Computed values

formula  symmetry  system  method  remark  surface energy [J/m²]
Al4Ni2Co  #12  (100) surface, 4.4 Å film  PBEsol  -  1.64
V2NiSi2  C2/m  (001) surface, 7.6 Å film  PET-OMat-S (machine-learned potential)  -  2.19
ordered In0.75Ga0.25P0.25As0.75  #156  (11-20) surface, 10.5 Å film  PBEsol  -  0.50
ordered Hf0.25Zr0.75N  #123  (110) surface, 11.4 Å film  r2SCAN+SOC  doubtful: it includes the strain energy of another functional's geometry  1.56